Computed values

## Ir (iridium) (Fm-3m, cubic), substitutional manganese (MnIr)
DFT (PBEsol) results
m_loc(Mn defect), sign relative to the total moment of the cell: 2.40 Bohr magnetons

## CoSi (cobalt monosilicide) (P2_13, cubic), unsupported (100) film with a thickness of 1.1 nm, made, 20 at. layers, each face Co/Si-term. and cut 0.87 Å above next Co/Si layer, ordered H(ads) on top face, 5.2 at./nm², T = 300 K, I ∥ lower-conductance in-plane <100>
DFT (r2SCAN) results
remark: not checked against measurements; magnetic here, unlike the bulk, perhaps spuriously; functionals differ widely on its moments
ballistic conductance per unit width G/W: 2.02 G₀/nm
Sharvin conductance per unit cross section G_Sh/A: 0.143 ×10¹⁵ S/m²
specific ballistic conductance (G/A) divided by its bulk value: 2.18
fraction of bulk conductivity at the same constant scattering time: 2.88
majority-spin ballistic conductance fraction G_maj/(G_maj + G_min): 73 %
ballistic conductance relative to the clean film along the same crystal direction: 0.870

## α-cristobalite SiO2(101) slab bearing 4.9 single silanols (≡Si-OH) per square nanometer of surface, band of the rock of CH3 bonded to N (mixed with the antisymmetric deformation of CH3 bonded to N; the highest in wavenumber of 3 such; 2 modes per cell) at the reacting site before the step O-Hf(C5H5)(NMe2)2* → O-HfH(C5H5)(NMe2)* + MeN=CH2 (earlier: HfCp(NMe2)3 binds at O-H and loses NMe2 as HNMe2), 1.6 nm² surface cell
r2SCAN+rVV10 results
remark: such values missed their lab check in r2SCAN+rVV10
lower end of the band's harmonic frequency range: 1259 1/cm
harmonic vibrational frequency of the band's highest mode: 1289 1/cm

## gaseous Mo(CO)5(N2), name: pentacarbonyl(dinitrogen)molybdenum
ωB97M-V//ωB97X-D3(BJ) results
remark: far from the other functionals
ionisation energy (vertical): 8.08 eV

## Si dangling bond with three Si back-bonds in the near-interface region of Si(001) covered by HfSiO4, 0.6 Å into the Si from interface 1, the upper (001) face of Si against HfSiO4, total charge 0, reaction: Si• + H2 → Si-H + H
LC-ωPBE results
remark: one path at one site in one model; the released atom ends up bonded, not free; the same calculation in HSE06 missed its lab check
initial-state energy, E_IS, with the lone neutral dangling bond and H2 in the gas phase as the energy zero: 0.14 eV
transition-state energy relative to the isolated neutral dangling bond and gas-phase H2: 1.17 eV
ΔE of reaction, isolated reactants to isolated products: 0.98 eV

## NH2/NH-terminated amorphous Si3N4 (4.3 NH2/nm², 4.3 NH/nm²), reaction N-H* + Hf(OiPr)4 → N-Hf(OiPr)3* + iPrOH (Hf(OiPr)4 = tetraisopropoxohafnium), in-plane cell area 2.33 nm², pressure of the gas 10 Pa
transition-state theory on optB88-vdW//r2SCAN+rVV10 results
remark: r2SCAN+rVV10 missed its lab check on sticking probabilities; its edge-sharing tetrahedra may be unusually reactive; one patch of a glass that a learned potential made; the slab has a lower form
log10 of the site-normalized net reaction rate in s⁻¹ at 150 °C, with competing channels neglected: 3.1
log10 of the site-normalized net reaction rate in s⁻¹ at 250 °C, with competing channels neglected: 4.0
log10 of the site-normalized net reaction rate in s⁻¹ at 350 °C, with competing channels neglected: 3.8
log10 of the site-normalized net reaction rate in s⁻¹ at 450 °C, with competing channels neglected: 2.8

## clean CoSi2(111) surface terminated by a Si-Co-Si trilayer, etch step CCl4(g) → CCl3 (near the surface, with no covalent bond to it) + Cl (on 1 Co and 1 Si) (CCl4 breaking its C-Cl bond), 1.10 nm² supercell
RPBE//r2SCAN+rVV10 results
remark: not checked against measurements
adsorption energy of the reactant in the initial state, negative when bound: 0.24 eV

## amorphous In-Ga-Zn oxide (In:Ga:Zn = 3:1:1), Ga atom (bonded to 4 O; 3.78 Å from the defect) at interstitial H (charge -1; as H on metal; nearest metals In at 1.8 Å, Zn at 1.9 Å, Ga at 2.7 Å, In at 2.9 Å and In at 3.3 Å)
LAK on r2SCAN geometries results
remark: such values missed their lab check; a learned potential made the glass; usually not the lowest form at this charge
⁷¹Ga quadrupolar coupling constant C_Q: -13.3 MHz

## amorphous oxide of Ga and Zn in the atomic ratio 1:1, O atom (bonded to 1 Ga and 3 Zn; 3.53 Å from the defect) at interstitial H (charge -1; as a hydroxyl; nearest metals Ga at 2.4 Å, Zn at 2.4 Å, Zn at 2.7 Å, Zn at 3.1 Å and Zn at 3.2 Å)
HSE06 on r2SCAN geometries results
remark: such values missed their lab check; a learned potential made the glass; metals trap two of the electrons, and in HSE06 such forms are almost never as stable as charge +1; includes a lasting rearrangement of the glass
oxygen-17 quadrupolar coupling C_Q: 4.44 MHz

## 4H-SiC (P63mc), B on C's site, 4H polytype, quasi-cubic (k) C site, neutral, 1 unpaired electron
DFT (PBEsol) results
remark: rough, as its electronic state depends on the k-points
distance between B and its nearest Si neighbour: 1.92 Å
B–Si distance (2nd to 4th nearest Si atoms): 1.94 Å

## NiAl (nickel monoaluminide) (Pm-3m, cubic), constant hydrostatic P = 8 GPa, tension ∥ [111], other σ_ij relaxed, σ and ε referenced to the state under P alone
DFT (r2SCAN) results
remark: past the first instability in r2SCAN
[1-10] lateral strain at a longitudinal tensile strain of 15%: -3.1 %
[1-10] lateral strain at a longitudinal tensile strain of 17.5%: -3.6 %
[1-10] lateral strain at a longitudinal tensile strain of 20%: -4.1 %
[1-10] lateral strain at a longitudinal tensile strain of 22.5%: -4.6 %
[1-10] lateral strain at a longitudinal tensile strain of 25%: -5.1 %
[1-10] lateral strain at a longitudinal tensile strain of 27.5%: -5.6 %

## LiLaSn2 (Cmcm), r2SCAN structure, axes c < a < b
HSE06 + Boltzmann transport with a constant mean free path results
remark: not checked against measurements
three-axis average of the transverse orbital MR at a field-mean free path product of 100 T nm: 3.9 %
three-axis average of the transverse orbital MR at a field-mean free path product of 1000 T nm: 81 %
orbital LMR at B × MFP = 100 T nm (mean of three axes): 3.2 %
orbital LMR at B × MFP = 1000 T nm (mean of three axes): 45 %

## the gas-phase reaction SiH3(NC4H8) → SiH2 + pyrrolidine, NC4H8: pyrrolidino
PBE0-D3(BJ) results
remark: not checked against measurements
heat of reaction at 298 K (ΔH, negative if exothermic): 286.2 kJ/mol
entropy of reaction at 298 K and 1 bar: 154 J/(mol K)

## the reaction TiCl2* + H* → TiCl* + HCl* on Si-terminated C54-TiSi2(111)
harmonic transition-state theory on r2SCAN+rVV10//rev-vdW-DF2 results
remark: the same calculation in rev-vdW-DF2 missed its lab check on barriers
200 °C forward rate constant per site at unit coverages, log10(k/s⁻¹): -2.5
300 °C forward rate constant per site at unit coverages, log10(k/s⁻¹): 0.3
400 °C forward rate constant per site at unit coverages, log10(k/s⁻¹): 2.3
log10 of the backward rate constant in site⁻¹ s⁻¹ at 300 °C and unit coverages: 10.4

## Cu2O(100) with 5.6×10¹⁴ cm⁻² bridging OH (copper native oxide model), HfCl4 adsorbed on a full inhibitor layer of butanethiol (bound by BuSH + OH* → C4H9S* + H2O; 5.6 per nm²), less one molecule per cell,, surface cell area 1.43 nm²
r2SCAN+rVV10 results
remark: not checked against measurements
molecular ΔE_ads (negative for binding): -0.41 eV

## rutile SnO2 (P42/mnm), W on Sn's site, charge +2, no free-carrier scattering, averaged over directions
PBEsol (partly with r2SCAN force constants) + T-matrix and Boltzmann transport results
remark: the same calculation in r2SCAN missed its lab check on dopants that give free carriers; the defect's scattering is probably a little low; the change in the bonds probably reaches beyond the atoms calculated
lattice thermal conductivity (LTC) with 1 × 10^17 defects/cm^3 at room temperature: 38.3 W/m·K
lattice thermal conductivity at room temperature for a defect concentration of 1 × 10¹⁸ cm⁻³: 38.1 W/m·K
lattice thermal conductivity κ_l (300 K, 1e19 defects/cm³): 36.3 W/m·K
phononic thermal conductivity at room temperature with 1 × 10²⁰ defects per cubic centimeter: 26.9 W/m·K
lattice thermal conductivity at room temperature for a defect concentration of 1 × 10²¹ cm⁻³: 12.4 W/m·K